At the PBE+D3(BJ) level, an atomically thin sheet of ZnCdCl2Br2 (Cm, No. 8) (2-layer-thick film) shows a harmonic mean of the directional hole effective masses of 0.864 m_0.